First-principles data

r2SCAN+rVV10 run on a rearranged form of amorphous SiO2 with F, after adsorbing 5.5 HF per nm², 1.45 nm² cell (remark: a rebuilt layer, which a real surface needn't reach; from a provisional projection; one patch of a glass that a learned potential made) finished: H-O ICOHP (avg.), added H attached to 1 O = -9.29 eV, ICOBI-derived mean bond order of H–O bonds formed by added H having 1 O in the first coordination shell = 0.75
r2SCAN+rVV10 run on (111)-oriented bixbyite Y₂O₃ hydroxylated to 3.1 bridging OH per nm² and then covered with 3.1 adsorbed HF per nm², 1.94 nm² cell (remark: a rebuilt layer, which a real surface needn't reach; from a provisional projection) finished: H-O ICOHP (avg.), added H attached to 1 O = -9.37 eV, ICOBI-derived mean bond order of H–O bonds formed by added H having 1 O in the first coordination shell = 0.81
r2SCAN+rVV10 run on InGaZnO₄ (amorphous, initially clean) + 5.2 H(ads) per nm², 1.16 nm² cell (remark: a rebuilt layer, which a real surface needn't reach; from a provisional projection; one patch of a glass that a learned potential made) finished: H-O ICOHP (avg.), added H attached to 1 O = -9.36 eV, ICOBI-derived mean bond order of H–O bonds formed by added H having 1 O in the first coordination shell = 0.78
r2SCAN+rVV10 run on initially bare m-ZrO₂(1̄11) after adsorption of 10.5 HCl/nm², 1.33 nm² cell (remark: a rebuilt layer, which a real surface needn't reach; from a provisional projection) finished: H-O ICOHP (avg.), added H attached to 1 O = -8.30 eV, ICOBI-derived mean bond order of H–O bonds formed by added H having 1 O in the first coordination shell = 0.66
r2SCAN+rVV10 run on initially bare wurtzite ZnO(10-10), after adsorbing 3.0 HBr per nm², 1.34 nm² cell (remark: from a provisional projection) finished: H-O ICOHP (avg.), added H attached to 1 O = -9.28 eV, ICOBI-derived mean bond order of H–O bonds formed by added H having 1 O in the first coordination shell = 0.78
r2SCAN+rVV10 run on initially clean rutile TiO₂(110) with 3.5 adsorbed HCl molecules per nm², 1.15 nm² cell (remark: a rebuilt layer, which a real surface needn't reach; from a provisional projection; sensitive to the slab's thickness) finished: H-O ICOHP (avg.), added H attached to 1 O = -8.96 eV, ICOBI-derived mean bond order of H–O bonds formed by added H having 1 O in the first coordination shell = 0.72